Simulation summary

| crystal | symmetry | case | theory | remark | result |
|---|---|---|---|---|---|
| m-ZrO2 | - | H_i-H_i, charge state 0, C1 symmetry | RPBE at r2SCAN's lattice | - | hydrogen–hydrogen bond distance in the defect centre 0.749 Å |
| H-covered Si(001)-2×1, strained by +3.0% in its plane | - | reaction H* + H* → H2(g) (recombinative desorption; both atoms leave one Si atom) with both atoms from the first of two neighbouring top atoms that aren't dimerised (SiH-H and SiH-H), 2.51 nm² cell | ωB97M-V//r2SCAN+rVV10 with a CCSD(T) cluster correction | not checked against measurements; includes a rearrangement after desorption | energy cost of desorbing the gaseous product from the surface -0.12 eV |
| wurtzite AlN | P63mc | B on Al's site, charge +1, spin 1/2, about Cs symmetry, nucleus: N with 1 B at 1.53 Å and 3 Al at 1.96 to 1.98 Å, 3.21 Å from the atom with the most spin, mean of 2 alike | PBEsol on HSE06 geometries | - | isotropic part of the nitrogen-14 hyperfine tensor 0.67 MHz; dipolar hyperfine coupling T of ¹⁴N (A∥ = A_iso + 2T) 1.12 MHz; ¹⁴N nuclear quadrupole coupling constant -1.20 MHz; spin-up minus spin-down electron count in the atom's Voronoi cell 0.019 electrons |
| amorphous SiO2 of ordinary density, built by bond switching | - | reaction Si-O + NH3 → Si-NH2 + H-O of one molecule with one Si-O bond, at one 1.63 Å bond picked for a low transition state, with the attacked Si bonded to 4 O, and the leaving O to 2 Si at an angle of 131° to the bond, with the molecule beside it, before it reacts | r2SCAN+rVV10 | the glass is a bond-switching model | Si–O distance for the scissile bond (attacked to departing atom) 1.68 Å; distance from the molecule-derived N to the attacked Si site 2.04 Å; interatomic distance between the reacting molecule's N and the migrating H 1.02 Å; O(leaving)–H(transferred) distance 2.47 Å |
| a-In–Ga–Zn–O with cation ratio In:Ga:Zn = 1:3:6 | - | O atom (bonded to 1 Ga and 2 Zn; 2.62 Å from the defect) at interstitial H (charge +1; as a hydroxyl; nearest metals Zn at 2.5 Å, Zn at 2.5 Å, Zn at 2.5 Å, In at 2.6 Å and Zn at 3.1 Å) | LAK on r2SCAN geometries | such values missed their lab check; a learned potential made the glass | ¹⁷O NMR quadrupolar coupling parameter C_Q 4.56 MHz |
| amorphous In-Ga-Zn oxide (In:Ga:Zn = 1:2:1) | - | O atom (bonded to 1 In and 2 Ga; 3.84 Å from the defect) at interstitial H (charge -1; as a hydroxyl; nearest metals Ga at 2.4 Å, In at 2.5 Å, Ga at 3.0 Å, In at 3.3 Å and Ga at 3.3 Å) | HSE06 on r2SCAN geometries | such values missed their lab check; a learned potential made the glass; metals trap two of the electrons, and in HSE06 such forms are almost never as stable as charge +1; includes a lasting rearrangement of the glass | ¹⁷O NMR quadrupolar coupling parameter C_Q 4.91 MHz |
| cubic W | Im-3m, no. 229 | substitutional Mg on the W site at the maximum of the generalized stacking fault energy (GSFE) curve for 1/2[11-1] slip on the (112) plane | PBEsol on r2SCAN geometries | not checked against measurements | E_seg at the site nearest the fault plane, negative for binding -0.467 eV |
| antipolar orthorhombic (Pbca) ZrO2 with Ti on 6.25% of the cation sites | - | clamped to the polar phase's (001) plane at -2% biaxial strain, in its own lowest orientation, one quasi-random Zr30Ti2O64 cell | r2SCAN+rVV10 | not checked against measurements | short lattice constant of the pseudocubic cell 4.940 Å; bpc (apc ≤ bpc ≤ cpc) 5.159 Å; length of the longest pseudocubic cell edge 5.243 Å |
| fragmentation of gaseous CF3CF2CH3 into C2F5 and CH3⁻ upon electron capture | - | parent molecule: 1,1,1,2,2-pentafluoropropane | CCSD(T)//ωB97X-D3(BJ) | not checked against measurements | thermodynamic threshold (T = 0 K) 4.21 eV |
| third transition state in the aqueous cleavage of the Si-N bond of Si(NH2)3-NHSiH3 (a cluster model of silicon nitride) by HF with H3O⁺ | - | 3 further explicit waters, etchant at 1 mol/L, its parts already together, associative path; at this point: 2 H transfers | B3LYP-D4/C-PCM | - | Si-N bond distance (bond to the leaving group) 1.772 Å; magnitude of the imaginary wavenumber 1027 1/cm |
| Ag solute at the Σ13(320)[001] symmetric tilt grain boundary of fcc Cu | - | substitutional at Cu site, 4.34 solute atoms/nm² | r2SCAN + Landauer transport | this method missed its lab check on pure metals' clean boundaries; may not be converged | excess specific resistance relative to the clean boundary 0.056 fΩ m²; RA 0.173 fΩ m²; average electron reflection coefficient 16.8 %; ballistic Landauer conductance per unit area 0.9690 ×10¹⁵ S/m² |
| interstitial O in amorphous In-Ga-Zn-O with an In:Ga:Zn atomic ratio of 10:1:1 | - | peroxo species when q = 0, r(O–In) = 2.18, 2.26 Å and, for the partner atom, r(O′–In) = 2.16, 2.22 Å | HSE06 | a learned potential made the glass; not checked against measurements, and a related check on crystals missed; one site in one model | (0/2-) transition level above the valence band 1.59 eV |
| H-terminated 4H-SiC(0001) (one H per surface Si atom) | - | etch step (*C)3SiH + HF(g) → (*C)3SiF + H2(g) (HF replacing H), A_cell = 0.98 nm² | transition-state theory on HSE06-D3(BJ)//r2SCAN+rVV10 | r2SCAN+rVV10 missed its lab check on barriers; on the hexagonally stacked one of this polytype's two terraces | log10 of the rate of passage through the TS in s⁻¹ per free site from the gas-phase reactant at 1 Torr and 25 °C -21.4; log10 of the rate of passage through the TS in s⁻¹ per free site from the gas-phase reactant at 1 Torr and 250 °C -10.8; log10 of the rate of passage through the TS in s⁻¹ per free site from the gas-phase reactant at 1 Torr and 600 °C -5.1; log base 10 of the per-second reaction rate constant of the adsorbed species at 25 °C -14.7 |
| tetragonal HfCo2Si2 | I4/mmm, no. 139 | crystal structure from r2SCAN | r2SCAN + Boltzmann transport with a constant relaxation time | this method missed its lab check on Hall coefficients for a constant mean free path; a component's sign depends on the scattering that is assumed | ordinary RH at 295 K (H ∥ a, low-field limit, negative if electron-like) 1.44 ×10⁻¹⁰ m³/C; 295 K low-field ordinary Hall coefficient (B along c, electrons negative, holes positive) 1.52 ×10⁻¹⁰ m³/C; ordinary Hall coefficient R0 in the weak-field limit at 295 K, averaged over directions (negative for electron-like carriers) 1.47 ×10⁻¹⁰ m³/C |
| fluorinated bixbyite In2O3(111) with 3.4 F/nm² | - | reaction In(OCH3)2* + F* + Si(CH3)3(OCH3)(g) → In(OCH3)3* + SiF(CH3)3(g) at a top In atom (originally bonded to 3 O and 3 F), 1.78 nm² slab cell | r2SCAN+rVV10 | not checked against measurements | energy of reaction for ligand uptake -0.36 eV |
| Si(001)-(2×1)-H surface with the in-plane lattice strained +3.0% from its unstrained value | - | reaction Ge (second layer) + Si (top layer) → Ge (top layer) + Si (second layer) (direct exchange between the top two layers; the two bonded atoms swap places directly, with no adatom or vacancy to help), in-plane supercell area 2.51 nm² | r2SCAN+rVV10 | not checked against measurements | activation energy Ea 3.64 eV; reverse barrier height Eb,rev 3.51 eV |
| reaction of the HF2⁻ ion with Ge(GeH3)2(SiH3)-H (a cluster model of SiGe) in water that breaks the Ge-H bond | - | direct reaction in 1 M etchant without forming an adduct, 3 extra explicit solvent waters | ωB97M-V/SMD//B3LYP-D4 | this method missed its lab check; the change with temperature is unreliable; ωB97M-V's barriers for Ge and SiGe are far above those from measured etch rates | Gibbs free energy barrier at 80 °C (largest rise from the reactants or any preceding minimum) 144.1 kJ/mol; decadic logarithm of the Eyring–Polanyi rate per bond in s⁻¹ at 80 °C with etchant at 1 mol dm⁻³ -8.4 |
| hydrogen interstitial (H_i) in amorphous Ga2O3 | - | 180-atom supercell, sample 1 | HSE06 | a learned potential made the glass; not checked against measurements; the RPA puts such levels lower in energy | Ec − E(+1/-1) between the ground-state sites of the two charge states (q = -1: hydride only) -0.26 eV; (+1/-1) charge transition level below the conduction band minimum, between the most stable site of each charge state -0.12 eV |
| Cl on S's site beside Cl on S's site in the same plane in free-standing monolayer 2H-WS2 | - | - | r2SCAN+rVV10 | not checked against measurements | binding energy for neutral pair from neutral constituents (positive means attraction) 0.33 eV |
| rhombohedral YOF | R-3m | H on F's site | r2SCAN with HSE06 band edges | the carriers may be the host's own; a charge may not be stable; such peaks were too low in GaN | emission peak energy for radiative hole capture in charge state -1 4.82 eV |
| vacancy-compensated Y-doped Hf0.5Zr0.5O2 (monoclinic, P21/c) with 12.5% Y on cation sites and 3.12% vacancies on O sites | - | zero external stress, random alloy modelled by one Hf14Zr14Y4O62 SQS | r2SCAN | not checked against measurements | total energy relative to the ferroelectric orthorhombic phase (Pca21) -29.3 meV per formula unit |
| reaction RuO(dmpd)* → Ru(dmpd)* + O* on Ru(10-11) | - | dmpd: 2,4-dimethylpentadienyl | rev-vdW-DF2 | this method puts whole depositions too far uphill | reaction energy with each species adsorbed separately -0.50 eV |
| reaction Mo((CH3)3CN)2(N(CH3)2)2* + O* → Mo((CH3)3CN)2(CH3NCH2)(N(CH3)2)* + OH* on Mo(111) | - | - | rev-vdW-DF2 | this method puts whole depositions too far uphill | reaction energy with each species adsorbed separately -0.22 eV |
| the Σ55 (9-52)[11-2] symmetric tilt grain boundary in fcc Ir | - | - | PBEsol + Landauer transport | the same calculation in r2SCAN missed its lab check | RA 0.603 fΩ m²; average electron reflection coefficient 55.2 %; ballistic Landauer conductance per unit area 0.9162 ×10¹⁵ S/m² |